harmonic transition-state theory on RPBE//rev-vdW-DF2 predicts that the reaction Rh(acac)(cod)* → Rh(cyclo[CH2CH2CHCHCH2CHCHCH])(acac)* + H* on Rh(111) precovered with 4.5 C2H5 per nm² (1.57 nm² cell, acac: acetylacetonate, cod: 1,5-cyclooctadiene) (remark: any barrier to entering the layer is left out; may be too fast, as any rise to the separated fragments isn't counted) has a log10 of the reaction probability per collision from the gas (300 °C, if the layer doesn't block it) of -28.9.
harmonic transition-state theory on RPBE//rev-vdW-DF2 predicts that the reaction MoCp(CO)2(NO)* → MoCp(CO)2* + NO* on Mo(110) precovered with 11.4 O per nm² (supercell area of 1.75 nm²) (remark: the layer has a lower arrangement that the search missed; the layer rearranges into a higher form than its reference, and a lower one may exist; may be too fast, as any rise to the separated fragments isn't counted) has a log10 of the reaction probability per collision from the gas (300 °C, if the layer doesn't block it) of -13.3.
harmonic transition-state theory on rev-vdW-DF2 predicts that the reaction Ru(cymene)(chd)* → Ru(cyclo[CH2CHCHCHCHCH])(cymene)* + H* on Ru(10-15) precovered with 5.9 NH per nm² (1.69 nm² cell, chd: 1,3-cyclohexadiene, cymene: p-cymene) (remark: this method missed its lab check on clean surfaces' barriers; the layer rearranges into a higher form than its reference, and a lower one may exist; the search may have missed a lower arrangement of the layer; may be too fast, as any rise to the separated fragments isn't counted) has a log10 of the reaction probability per collision from the gas (300 °C, if the layer doesn't block it) of 0.0.
harmonic transition-state theory on optB88-vdW//rev-vdW-DF2 gives the reaction Ir(EtCp)(chd)* → Ir(chd)* + (EtCp)* on Ir(111) precovered with 5.6 NH per nm² (1.61 nm² cell, chd: 1,3-cyclohexadiene) (remark: the same calculation in rev-vdW-DF2 missed its lab check on clean surfaces' barriers; counts from the reactant's rearranged layer; the top may be too high, as its layer is in a higher form than the reactant's; the search may have missed a lower arrangement of the layer; the path may rise further; only an estimate, as no saddle converged; may be too fast, as any rise to the separated fragments isn't counted) a log10 of the reaction probability per collision from the gas (300 °C, if the layer doesn't block it) of -8.8.